Q: What does LAK give for Mg3TiNi2 in Fd-3m (r2SCAN structure)?
A: The ⟨vF⟩ is 3.43 ×10⁵ m/s.

Q: What does hybrid DFT (HSE06) give for hexagonal KAu₅ in P6/mmm, hexagonal (r2SCAN lattice parameters and atomic positions)?
A: The ⟨vF⟩ is 12.3 ×10⁵ m/s.

Q: What does LAK give for hexagonal LaPdPb in P6̄2m, hexagonal (r2SCAN lattice parameters and atomic positions)?
A: The ⟨vF⟩ is 3.98 ×10⁵ m/s.

Task: estimate the DFT (PBEsol) result for trigonal YAl₂Ge₂ in P3̄m1, trigonal (r2SCAN lattice parameters and atomic positions).
Answer: ⟨vF⟩ 8.01 ×10⁵ m/s

Q: What does LAK give for cubic Li₂MgIn in Fm3̄m, cubic (r2SCAN lattice parameters and atomic positions)?
A: The ⟨vF⟩ is 11.1 ×10⁵ m/s.

Task: estimate the LAK result for hexagonal Y₃Ni₇B₂ in P6₃/mmc, hexagonal (r2SCAN lattice parameters and atomic positions).
Answer: ⟨vF⟩ 2.90 ×10⁵ m/s

Task: estimate the r2SCAN+SOC result for tetragonal SnP (r2SCAN lattice parameters and atomic positions).
Answer: ⟨vF⟩ 14.1 ×10⁵ m/s

Q: What does r2SCAN+SOC give for cubic YMgCu₄ in F4̄3m, cubic (r2SCAN lattice parameters and atomic positions)?
A: The ⟨vF⟩ is 5.80 ×10⁵ m/s.

Task: estimate the r2SCAN+SOC result for rhombohedral Li₅Tl₂ in R3̄m, rhombohedral (r2SCAN lattice parameters and atomic positions).
Answer: ⟨vF⟩ 7.94 ×10⁵ m/s

Q: What does DFT (r2SCAN) give for monoclinic TaS3 in P21/m (r2SCAN structure, axes b < a < c) (remark: without dispersion, so weakly bound layers or chains may lie too far apart)?
A: The ⟨vF⟩ is 5.66 ×10⁵ m/s.

Task: estimate the DFT (PBEsol) result for rock-salt YS (r2SCAN lattice parameters and atomic positions).
Answer: ⟨vF⟩ 9.32 ×10⁵ m/s

Task: estimate the DFT (PBEsol) result for tetragonal Hf₂Au in I4/mmm, tetragonal (r2SCAN lattice parameters and atomic positions).
Answer: ⟨vF⟩ 5.69 ×10⁵ m/s

Task: estimate the DFT (r2SCAN) result for inverse perovskite Sc₃AlC (r2SCAN lattice parameters and atomic positions) (remark: its Fermi surface is small, so slight doping could change this greatly).
Answer: ⟨vF⟩ 2.55 ×10⁵ m/s

Task: estimate the hybrid DFT (HSE06) result for cubic SrPdSi in P2₁3, cubic (r2SCAN lattice parameters and atomic positions).
Answer: ⟨vF⟩ 6.29 ×10⁵ m/s

Q: What does DFT (r2SCAN) give for L12 Pd₃Sn in Pm3̄m, cubic (r2SCAN lattice parameters and atomic positions)?
A: The ⟨vF⟩ is 4.43 ×10⁵ m/s.

Task: estimate the DFT (PBEsol) result for potarite (PdHg) (r2SCAN lattice parameters and atomic positions).
Answer: ⟨vF⟩ 10.8 ×10⁵ m/s

Task: estimate the DFT (PBEsol) result for Au2PbP2 in Cmcm (r2SCAN structure, axes a < c < b).
Answer: ⟨vF⟩ 8.05 ×10⁵ m/s

Task: estimate the DFT (r2SCAN) result for cubic Ca₃Ag₈ in Im3̄m, cubic (r2SCAN lattice parameters and atomic positions).
Answer: ⟨vF⟩ 5.86 ×10⁵ m/s

Task: estimate the r2SCAN+SOC result for orthorhombic Mo₂NiB₂ (r2SCAN-optimized geometry with lattice parameters a < b < c).
Answer: ⟨vF⟩ 3.77 ×10⁵ m/s

Task: estimate the DFT (r2SCAN) result for tetragonal RbAu₄In₂ in I4/mcm, tetragonal (r2SCAN lattice parameters and atomic positions).
Answer: ⟨vF⟩ 8.98 ×10⁵ m/s

Task: estimate the DFT (r2SCAN) result for tetragonal La₂Ni₂In in P4/mbm, tetragonal (r2SCAN lattice parameters and atomic positions).
Answer: ⟨vF⟩ 4.24 ×10⁵ m/s

Q: What does DFT (r2SCAN) give for Nb₂AlC MAX phase in P6₃/mmc, hexagonal (r2SCAN lattice parameters and atomic positions)?
A: The ⟨vF⟩ is 6.11 ×10⁵ m/s.

Q: What does r2SCAN+SOC give for orthorhombic Ba₂Cu₃P₄ in Ibam, orthorhombic (r²SCAN geometry, c < a < b setting)?
A: The ⟨vF⟩ is 5.01 ×10⁵ m/s.

Q: What does DFT (PBEsol) give for hexagonal Ba₅Ga₅Sn in P6̄m2, hexagonal (r2SCAN lattice parameters and atomic positions)?
A: The ⟨vF⟩ is 4.49 ×10⁵ m/s.

Q: What does LAK give for SrTl2 in P63/mmc (r2SCAN structure)?
A: The ⟨vF⟩ is 6.46 ×10⁵ m/s.

Task: estimate the DFT (r2SCAN) result for orthorhombic NbVP in Pnma, orthorhombic (r2SCAN-optimized geometry with lattice parameters b < a < c).
Answer: ⟨vF⟩ 4.11 ×10⁵ m/s

Q: What does DFT (r2SCAN) give for cubic Ta₃Ni₂Si in Fd3̄m, cubic (r2SCAN lattice parameters and atomic positions)?
A: The ⟨vF⟩ is 1.52 ×10⁵ m/s.

Task: estimate the hybrid DFT (HSE06) result for Sr2Pd in Pnma (r2SCAN structure, axes b < a < c).
Answer: ⟨vF⟩ 4.69 ×10⁵ m/s

Task: estimate the DFT (PBEsol) result for CaRu2As2 in I4/mmm (r2SCAN structure).
Answer: ⟨vF⟩ 5.82 ×10⁵ m/s

Task: estimate the hybrid DFT (HSE06) result for full-Heusler LiIrGa₂ (r2SCAN lattice parameters and atomic positions).
Answer: ⟨vF⟩ 11.0 ×10⁵ m/s

Task: estimate the DFT (r2SCAN) result for hexagonal CuSe (r2SCAN lattice parameters and atomic positions).
Answer: ⟨vF⟩ 5.35 ×10⁵ m/s

Q: What does r2SCAN+SOC give for cubic Au₃Cd in Pm3̄m, cubic (r2SCAN lattice parameters and atomic positions)?
A: The ⟨vF⟩ is 12.7 ×10⁵ m/s.